Simulation summary

PBE predicts that the neutral N interstitial (N_i) in Nb2CO in R-3m, #166 (28 atoms/cell) has an average DOS within approximately ±0.4 eV of the Fermi level of 0.312 states/eV per atom.

r2SCAN predicts that an As dopant on a Si site (As_Si) (next to 4 Co) in Co3NiSi8 in Pmmm, #47 (sublattice concentration 1/16) has an average DOS within approximately ±0.4 eV of the Fermi level of 0.223 states/eV per atom.

LDA gives Ni4Pt2GeSi5 in Pm, #6 an average DOS within approximately ±0.4 eV of the Fermi level of 0.289 states/eV per atom.

PBE+D3 gives a Sn dopant on a Pb site (Sn_Pb) in Li4Au2GaPb in R3m, #160 (sublattice concentration 1/4) an average DOS within approximately ±0.4 eV of the Fermi level of 0.267 states/eV per atom.

GFN1-xTB (tight binding) predicts that Al substituting for Si (site 1 of 4) in Si4CGe3 in R3m (25% Al) has an average DOS within approximately ±0.4 eV of the Fermi level of 0.267 states/eV per atom.

PBEsol predicts that AgTa2Sb3 in P-4m2, #115 has an average DOS within approximately ±0.4 eV of the Fermi level of 0.485 states/eV per atom.

RPBE predicts that a Zr dopant on a Ti site (Zr_Ti) in TiAu2 in I4/mmm, #139 (20% Zr doping, -0.8% biaxial strain in the (001) plane) has an average DOS within approximately ±0.4 eV of the Fermi level of 0.569 states/eV per atom, an electron spin polarization in an energy window around E_F of 31.42 %, a net spin magnetisation per cell of 2.18 μ_B and a maximum site-projected spin moment of 0.414 μ_B.

PBE predicts that a neutral Si vacancy (site 5 of 5) in SiC in Cm (30-atom cell) (remark: doubtful) has an average DOS within approximately ±0.4 eV of the Fermi level of 0.075 states/eV per atom.

r2SCAN predicts that As substituting for Si in Ti3C2Si in P63/mmc (1 in 8) has an average DOS within approximately ±0.4 eV of the Fermi level of 0.312 states/eV per atom.

PBEsol predicts that a neutral Pd vacancy (V_Pd) (site 1 of 2) in Pd2Zn in Pnma, #62 (24 atoms/cell) has an average DOS within approximately ±0.4 eV of the Fermi level of 0.350 states/eV per atom.

r2SCAN predicts that a sheet of HfZrNbTe6 (remark: doubtful) has an average DOS within approximately ±0.4 eV of the Fermi level of 0.425 states/eV per atom.

SCAN gives MnFePtNi9 in Amm2 an average DOS within approximately ±0.4 eV of the Fermi level of 0.802 states/eV per atom, an electron spin polarization in an energy window around E_F of -56.49 % and a maximum site-projected spin moment of 3.634 μ_B.